DFT results

Formula & Symmetry & Method & Energy of formation [eV per atom] \\
\hline
LiMgAs & P4/nmm, No. 129 & PET-OMat-S (machine-learned potential) & -0.68 \\